Task: estimate the r²SCAN+rVV10 result for Y–Ce co-doped polar o-phase HfO2 (Pca2_1) with Y on 6.25% and Ce on 3.12% of cation sites, compensated by vacancies on 1.56% of O sites (stress-free, single Hf29Y2CeO63 special quasirandom structure, collective polarization reversal through the Pbcm intermediate with oxygen crossing the cation planes).
Answer: cell volume per cation at the saddle point 33.09 Å³ and calculated energy band gap (at the transition state) 1.94 eV

Q: What does r²SCAN+rVV10 give for wurtzite ZnO doped with 66.7% Mg on the cation sites ((0001) thin film, -1% epitaxial strain, one Mg32Zn16O48 SQS supercell, lowest unconstrained path found for ferroelectric switching of 48 f.u.)?
A: The cell volume per cation at the saddle point is 23.60 Å³, the c/a at the transition state is 1.625 and the calculated energy band gap (at the transition state) is 2.93 eV.

Task: estimate the r²SCAN+rVV10 result for tetragonal HfO2:Ce (P42/nmc, Ce at 12.5% of cations) (lattice-matched to the polar phase's (001) plane under 0% biaxial strain, own minimum-energy orientation, cation disorder from a single Hf28Ce4O64 SQS) (remark: the tetragonal cell is distorted, and is tetragonal only on average).
Answer: volume per cation 34.19 Å³ and average biaxial film stress σf (compressive negative) 0.0 GPa

Task: estimate the r²SCAN+rVV10 result for polar orthorhombic (Pca21) HfO2 with Al on 6.25% of the cation sites, Ti on 3.12% of the cation sites and compensating vacancies on 1.56% of the O sites (stress-free, one quasi-random Hf29Al2TiO63 cell, uniform polarization reversal through the tetragonal structure) (remark: the tetragonal structure is distorted).
Answer: cell volume per cation at the saddle point 33.04 Å³ and calculated energy band gap (at the transition state) 3.50 eV

Task: estimate the r²SCAN+rVV10 result for the polar Pca2₁ phase of ZrO2 with 12.5 cat.% V and N on 6.25% of anion sites (stress-free, Zr28V4O60N4 SQS supercell, one configuration) (remark: the polar phase is strongly distorted; a more distorted form of the stress-free polar phase is lower).
Answer: volume per cation 33.93 Å³ and mean anion polar displacement (fluorite reference) 0.173 Å

Task: estimate the r²SCAN+rVV10 result for ZB ZnO containing 25% magnesium (cation basis) (stress-free, Zn36Mg12O48 SQS supercell, one configuration).
Answer: volume per cation 23.40 Å³

Task: estimate the r²SCAN+rVV10 result for tetragonal Hf0.5Zr0.5O2:Lu,Ta (P42/nmc, 12.5% Lu and 12.5% Ta relative to all cations) (stress-free, Hf12Zr12Lu4Ta4O64 SQS supercell, one configuration).
Answer: volume per cation 33.49 Å³

Q: What does r²SCAN+rVV10 give for the polar Pca2₁ phase of ZrO2 with 3.12 cat.% Lu and 3.12 cat.% Nb (stress-free, single Zr30LuNbO64 special quasirandom structure, collective polarization reversal through the Pbcm intermediate with oxygen crossing the cation planes)?
A: The cell volume per cation at the saddle point is 33.05 Å³ and the calculated energy band gap (at the transition state) is 3.74 eV.